DFT (r2SCAN) gives HfZr6Sn3B8 (P-6m2) a phonon-limited resistivity at 300 K of 10.3 μΩ cm.
DFT (r2SCAN) gives chalcopyrite magnesium silicon nitride a net moment of 0.00 μB/atom.
hybrid DFT (HSE06) predicts that SnI2Cl4 (Pca21) has a calculated band gap of 1.96 eV.
DFT (r2SCAN) predicts that LuHf2Rh2Sb3 (lutetium hafnium rhodium antimonide) (#156) has a density of 10.14 g/cm³ and a cohesive energy of 5.46 eV/atom.
DFT (r2SCAN) gives potassium germyl (#160) a volume of 18.7 Å³/atom.
DFT (r2SCAN) predicts that LaB3C3 (#51) has a net moment of 0.00 μB/atom.
DFT (r2SCAN) gives intermetallic NiRhBe2 (#225) a phonon-limited resistivity at 300 K along the best direction in r2SCAN of 3.81 μΩ cm, a ratio of the highest to the lowest resistivity by direction in r2SCAN of 1, a phonon-limited resistivity at 77 K by Ziman's formula in r2SCAN of 0.39 μΩ cm, a rise of the phonon-limited resistivity with temperature at 300 K in r2SCAN of 0.424 % per K, a Drude lifetime of the electrons at 300 K in r2SCAN of 29.0 fs and a plasma energy in r2SCAN of 6.65 eV.
anisotropic Eliashberg theory in r²SCAN predicts that C54 TiGe2 (Fddd) has a superconducting temperature by anisotropic Eliashberg theory in r2SCAN of 0.0 K.
r²SCAN+rVV10 predicts that β-tin-type indium antimonide has a share of sunlight that a flat surface absorbs of 26 %, a plasmonic quality −ε1/ε2 at 1064 nm of 0.78, a reflectance at 1064 nm of 77 %, a transmittance of daylight through a film 10 nm thick of 12 % and a contrast of the reflectance between polarisations at 1064 nm of 7 points.
DFT (r2SCAN) predicts that ZrTiC2 (R-3m) has an energy of formation of -0.93 eV/atom.
DFT (r2SCAN) gives intermetallic YAl (#63) an energy of formation of -0.47 eV/atom.
DFT (r2SCAN) gives LaIrSi (lanthanum iridium silicide) (#198) a net moment of 0.00 μB/atom.
PBEsol, harmonic predicts that AlP2 (aluminum phosphide) (#205) has a lowest optical phonon at Γ (negative if imaginary) by PBEsol of 116 cm⁻¹, a highest phonon at Γ without the LO shift by PBEsol of 484 cm⁻¹, a lowest phonon among the waves that double the cell (negative if imaginary) by PBEsol of 84 cm⁻¹, a most imaginary phonon (negative, or 0 if there is none) by PBEsol of 0 cm⁻¹, a top of the phonon spectrum by PBEsol of 484 cm⁻¹ and a mean phonon frequency by PBEsol of 253 cm⁻¹.
r²SCAN+rVV10 predicts that intermetallic Ca2Cu (#62) has an energy of formation of -0.07 eV/atom.
hybrid DFT (HSE06) predicts that Cd2ScSbO6 (#146) has a calculated band gap of 3.58 eV.
r²SCAN+rVV10 gives InSb2S4I (#12) (remark: without LO-TO splitting) a top optical phonon of 295 cm-1.